DFT results

Task: estimate the r²SCAN result for a KCdAs(100) slab [#129] (9.0-Å-thick slab).
Answer: ionization potential (IP) 3.28 eV

Q: What does r2SCAN+D3(BJ) give for P substituting for S in Ga4Se3S [C2/m] (1 in 4) (remark: doubtful: the moment doesn't fit the electron count, so bands are partly filled on this k-mesh)?
A: The theoretical maximum gap around the Fermi energy is 1.081 eV and the theoretical HOMO-LUMO energy gap ΔE<sub>HL</sub> is 0.000 eV.

Q: What does PBEsol+D3(BJ) give for a GaAl<sub>4</sub>AsSb<sub>4</sub>(11-20) slab [#160] (8.6-Å-thick slab)?
A: The EA is 3.98 eV.

Task: estimate the GGA-PBEsol result for a slab model of the (110) surface of ThIrBi (~7 Å thick, outermost Th replaced by Y).
Answer: work function Φ 3.72 eV

Q: What does HSE06+D3(BJ) give for a neutral vacancy on the Cl sublattice (VCl) (site 2 of 2) in LaHCl<sub>2</sub> [#160] (cell size N<sub>atoms</sub> = 28)?
A: The theoretical maximum gap around the Fermi energy is 3.654 eV, the theoretical HOMO-LUMO energy gap ΔE<sub>HL</sub> is 1.286 eV, the net spin magnetic moment per cell is 1 μB and the max. atomic spin moment m<sub>s</sub> is 0.055 μB.

Task: estimate the GGA-PBEsol result for a Ta-on-Sc substitution (TaSc) (3-fold site) in Sc<sub>4</sub>InN<sub>3</sub> [#194] (1 in every 24 substituted) (remark: doubtful).
Answer: substitutional energy 1.16 eV

Task: estimate the r²SCAN result for La<sub>2</sub>Cu<sub>4</sub>Ga<sub>3</sub>Sn [#115].
Answer: N(E) within ~0.4 eV of E<sub>F</sub> 0.503 states/eV per atom

Task: estimate the LDA result for SrPt<sub>4</sub>Ga<sub>2</sub>Al [#166].
Answer: N(E) within ~0.4 eV of E<sub>F</sub> 0.375 states/eV per atom

Task: estimate the HSE result for LaCo2 [Fd-3m] (remark: doubtful).
Answer: N(E) within ~0.4 eV of E<sub>F</sub> 0.812 states/eV per atom, spin polarization ratio near the Fermi energy -53.73 % and max. atomic spin moment m<sub>s</sub> 1.543 μB

Task: estimate the HSE result for a neutral vacancy on the Zr sublattice (VZr) (site 2 of 3) in Zr<sub>3</sub>Ta<sub>2</sub>AlC<sub>2</sub> [#156] (vs. pure elements, 32 atoms/cell) (remark: doubtful: it includes the strain energy of another functional's geometry).
Answer: formation enthalpy 5.98 eV

Q: What does r2SCAN0 give for a N-on-O substitution (N<sub>O</sub>) in VOF<sub>2</sub> [#14] (1 in every 8 substituted)?
A: The theoretical HOMO-LUMO energy gap ΔE<sub>HL</sub> is 4.466 eV, the net spin magnetic moment per cell is 7 μB and the max. atomic spin moment m<sub>s</sub> is 0.838 μB.

Task: estimate the r2SCAN+rVV10 result for NiC<sub>2</sub>N<sub>2</sub>Se<sub>2</sub> [#12].
Answer: net spin moment 0.29 μB per atom